Calculated properties

Sc2YAlO6 (P-6m2, No. 187) / r²SCAN / conduction-band effective mass 0.63 m_0
SnSi5C6 (R3, No. 146), +1.6% (0001) biaxial strain, out-of-plane dimension fixed / GGA-PBEsol (remark: doubtful) / conduction-band effective mass 0.34 m_0
tungstia (Cmcm, No. 63), -3% uniaxial deformation along [100] / GGA-PBE / conduction-band effective mass 0.36 m_0 [experiment: unstrained WO3 (P21/c): electron mass = 0.9 m_e (298 K, approximate value)]
HgZn4S5 (R3m), +2.4% shear strain between [0001] and [11-20] / GGA-PBEsol / conduction-band effective mass 0.13 m_0
AlB3N3P (Pmm2, No. 25) / PBE+D3(BJ) / conduction-band effective mass 0.48 m_0
nitratine (NaNO3) (R-3c) / GGA-PBE / conduction-band effective mass 2.45 m_0
InAlO3 (I4/mcm, No. 140) / GGA-PBEsol / conduction-band effective mass 0.22 m_0
Al6Sb5As (Pm, No. 6) / GGA-PBEsol / conduction-band effective mass 0.13 m_0